Compound & Symmetry & Functional & G-modulus [GPa] & Young's modulus E [GPa] \\
\hline
Mg3PN & Pm-3m, No. 221 & r2SCAN & 86 & 200 \\
LiSi2N3 & Cmc21, No. 36 & r2SCAN & 132 & 314 \\
B2As & C2/m & r2SCAN+rVV10 & 57 & 132 \\
Li3PdTe2 & Immm, No. 71 & r2SCAN & 15 & 39 \\
V2Fe3RuBeSi & Pmm2, No. 25 & r2SCAN & 158 & 395 \\
Lu2NiMnO6 & P21/c & r2SCAN+U & 96 & 248 \\
MgCuAl4 & Cmcm, No. 63 & r2SCAN & 41 & 107 \\
NaAlH4 & Imma & r2SCAN & 8 & 20 \\
Ba5Ti4Ge(BO3)10 & C2/c, No. 15 & r2SCAN+rVV10 & 44 & 116 \\
LiFe2Pd3Al6 & P4mm, No. 99 & r2SCAN & 82 & 205 \\
Ca2Bi2(PO4)3Cl & P1, No. 1 & r2SCAN & 33 & 84 \\
In3WO6 & P-1, No. 2 & r2SCAN+U & 60 & 161 \\